Within r2SCAN, the (101) surface of V4Zn5 (I4/mmm) (ending in half a plane of V2Zn over VZn2) is found to have a μ_loc (topmost V atoms) of 1.95 Bohr magnetons.